DFT results

Formula & Space group & Functional & Result & expt. \\
\hline
Ca2In & Pnma & DFT (r2SCAN) & particle elongation (Gibbs–Wulff construction) 1.01; flatness of the Wulff polyhedron 1.081; fraction of the Wulff shape covered by the predominant {hkl} family 20 %; area-averaged γ of the equilibrium crystal shape (ECS) 0.69 J/m²; formation energy of a 5-nanometer particle -0.296 eV/atom; sphericity Ψ of the equilibrium particle shape 0.96 & - \\
Gd$_{2}$RbSe$_{6}$ & Immm & DFT (r2SCAN) & particle elongation (Gibbs–Wulff construction) 1.14; flatness of the Wulff polyhedron 1.04; fraction of the Wulff shape covered by the predominant {hkl} family 34 %; area-averaged γ of the equilibrium crystal shape (ECS) 0.26 J/m²; formation energy of a 5-nanometer particle -1.375 eV/atom; sphericity Ψ of the equilibrium particle shape 0.949 & - \\
CaFe2O4 & Pnma & DFT (r2SCAN) & particle elongation (Gibbs–Wulff construction) 1; flatness of the Wulff polyhedron 1.27; area-averaged γ of the equilibrium crystal shape (ECS) 1.149 J/m²; formation energy of a 5-nanometer particle -2.043 eV/atom; sphericity Ψ of the equilibrium particle shape 0.93 & - \\
ScAlO3 perovskite & Pnma & DFT (r2SCAN) & particle elongation (Gibbs–Wulff construction) 1.028; flatness of the Wulff polyhedron 1.1; area-averaged γ of the equilibrium crystal shape (ECS) 1.77 J/m²; formation energy of a 5-nanometer particle -3.438 eV/atom; sphericity Ψ of the equilibrium particle shape 0.94 & - \\
Ag2Au3 & P4/m & r²SCAN+rVV10 & particle elongation (Gibbs–Wulff construction) 1.01; flatness of the Wulff polyhedron 1; area-averaged γ of the equilibrium crystal shape (ECS) 1.281 J/m²; formation energy of a 5-nanometer particle 0.105 eV/atom; sphericity Ψ of the equilibrium particle shape 0.94 & - \\
Ba3B2N4 & P212121 & r²SCAN+rVV10 & particle elongation (Gibbs–Wulff construction) 1.27; flatness of the Wulff polyhedron 1.029; fraction of the Wulff shape covered by the predominant {hkl} family 57 %; area-averaged γ of the equilibrium crystal shape (ECS) 0.66 J/m²; formation energy of a 5-nanometer particle -1.159 eV/atom; sphericity Ψ of the equilibrium particle shape 0.86 & - \\
Zr5N6 & C2/m & DFT (r2SCAN) & particle elongation (Gibbs–Wulff construction) 1.02; flatness of the Wulff polyhedron 1.01; fraction of the Wulff shape covered by the predominant {hkl} family 64.6 %; area-averaged γ of the equilibrium crystal shape (ECS) 1.32 J/m²; formation energy of a 5-nanometer particle -1.680 eV/atom; sphericity Ψ of the equilibrium particle shape 0.82 & - \\
La$_{2}$C$_{3}$N$_{6}$ & C2/m & DFT (r2SCAN) & particle elongation (Gibbs–Wulff construction) 1.6; flatness of the Wulff polyhedron 1.29; fraction of the Wulff shape covered by the predominant {hkl} family 33 %; area-averaged γ of the equilibrium crystal shape (ECS) 0.60 J/m²; formation energy of a 5-nanometer particle -0.844 eV/atom; sphericity Ψ of the equilibrium particle shape 0.86 & - \\
ZrIrAl & Amm2 & DFT (r2SCAN) & particle elongation (Gibbs–Wulff construction) 1.03; flatness of the Wulff polyhedron 1.09; area-averaged γ of the equilibrium crystal shape (ECS) 2.054 J/m²; formation energy of a 5-nanometer particle -0.628 eV/atom; sphericity Ψ of the equilibrium particle shape 0.96 & - \\
Hf3Al & P63/mmc & r²SCAN+rVV10 & particle elongation (Gibbs–Wulff construction) 1.01; flatness of the Wulff polyhedron 1; fraction of the Wulff shape covered by the predominant {hkl} family 44 %; area-averaged γ of the equilibrium crystal shape (ECS) 2.23 J/m²; formation energy of a 5-nanometer particle 0.105 eV/atom; sphericity Ψ of the equilibrium particle shape 0.96 & - \\
Zr$_{3}$Si$_{2}$ & P4/mbm & DFT (r2SCAN) & particle elongation (Gibbs–Wulff construction) 1; flatness of the Wulff polyhedron 1.028; area-averaged γ of the equilibrium crystal shape (ECS) 2.04 J/m²; formation energy of a 5-nanometer particle -0.632 eV/atom; sphericity Ψ of the equilibrium particle shape 0.96 & - \\
Fe5Si3 & P63/mcm & DFT (r2SCAN) & particle elongation (Gibbs–Wulff construction) 1; flatness of the Wulff polyhedron 1.2; fraction of the Wulff shape covered by the predominant {hkl} family 37 %; area-averaged γ of the equilibrium crystal shape (ECS) 1.963 J/m²; formation energy of a 5-nanometer particle -0.065 eV/atom; sphericity Ψ of the equilibrium particle shape 0.96 & - \\
Zr2Pd3Cu & P4mm & DFT (r2SCAN) & particle elongation (Gibbs–Wulff construction) 1.09; flatness of the Wulff polyhedron 1; fraction of the Wulff shape covered by the predominant {hkl} family 40 %; area-averaged γ of the equilibrium crystal shape (ECS) 1.756 J/m²; formation energy of a 5-nanometer particle -0.429 eV/atom; sphericity Ψ of the equilibrium particle shape 0.92 & - \\
L10 GaTi & - & DFT (r2SCAN) & particle elongation (Gibbs–Wulff construction) 1.28; flatness of the Wulff polyhedron 1; fraction of the Wulff shape covered by the predominant {hkl} family 47 %; area-averaged γ of the equilibrium crystal shape (ECS) 1.74 J/m²; formation energy of a 5-nanometer particle -0.312 eV/atom; sphericity Ψ of the equilibrium particle shape 0.93 & - \\
diamond-cubic Ge & Fd-3m & DFT (r2SCAN) & particle elongation (Gibbs–Wulff construction) 1; flatness of the Wulff polyhedron 1; area-averaged γ of the equilibrium crystal shape (ECS) 1.14 J/m²; formation energy of a 5-nanometer particle 0.201 eV/atom; sphericity Ψ of the equilibrium particle shape 0.98; A({001})/A$_{total}$ from the Wulff construction 6 % & surface energy = 1.06 J/m² ({111} implied) \\
Zr2CTe & P63/mmc & r²SCAN+rVV10 & particle elongation (Gibbs–Wulff construction) 1; flatness of the Wulff polyhedron 1.187; fraction of the Wulff shape covered by the predominant {hkl} family 28 %; area-averaged γ of the equilibrium crystal shape (ECS) 1.56 J/m²; formation energy of a 5-nanometer particle -0.863 eV/atom; sphericity Ψ of the equilibrium particle shape 0.95 & - \\